Within r2SCAN, PtNi6V in No. 187 is found to have a magnitude of m_s(V) with SOC of 0.94 μB, a magnitude of m_s(Ni) with SOC of 0.30 μB, a magnitude of m_s(Pt) with SOC of 0.19 μB and a net spin magnetisation including spin-orbit coupling of 0.76 μB per formula unit.
Within r2SCAN, Fr3Os2O8 in R-3m is found to have a magnitude of m_s(Os) with SOC of 0.48 μB and a net spin magnetisation including spin-orbit coupling of 2.93 μB per formula unit.
Within r2SCAN+U+rVV10, TlMnScBr6 in P-31c is found to have a magnitude of m_s(Mn) with SOC of 4.55 μB.
FeNi6Pt12 in R-3 was studied in r2SCAN, where its magnitude of m_s(Fe) with SOC equals 3.41 μB, its magnitude of m_s(Ni) with SOC equals 0.97 μB, its magnitude of m_s(Pt) with SOC equals 0.28 μB and its net spin magnetisation including spin-orbit coupling equals 11.93 μB per formula unit.
Within r2SCAN, Pt3Ni4Ti in No. 139 is found to have a magnitude of m_s(Ti) with SOC of 0.13 μB, a magnitude of m_s(Ni) with SOC of 0.22 μB and a net spin magnetisation including spin-orbit coupling of 0.83 μB per formula unit.
AuAgTiZr in No. 99 was studied in r2SCAN, where its magnitude of m_s(Ti) with SOC equals 0.87 μB.
Within r2SCAN+rVV10, Cs2NpO2Cl4 in C2/m is found to have a magnitude of m_s(Np) with SOC of 0.75 μB and a net spin magnetisation including spin-orbit coupling of 0.93 μB per formula unit.
Within r2SCAN, ScHf5Fe4 in P4/mmm is found to have a magnitude of m_s(Sc) with SOC of 0.68 μB and a net spin magnetisation including spin-orbit coupling of 3.20 μB per formula unit.
YNi2PaO6 in P21/c was studied in r2SCAN+U, where its magnitude of m_s(Ni) with SOC equals 1.64 μB.
CmP3O9·3H2O in No. 174 was studied in r2SCAN, where its abs(m_s) on Cm (SOC) equals 6.40 μB and its net spin magnetisation including spin-orbit coupling equals 6.84 μB per formula unit.
PuPbNa2Te4 in No. 10 was studied in r2SCAN+rVV10, where its magnitude of m_s(Pu) with SOC equals 4.41 μB.
SnCuU in No. 194 was studied in r2SCAN, where its magnitude of m_s(U) with SOC equals 2.54 μB.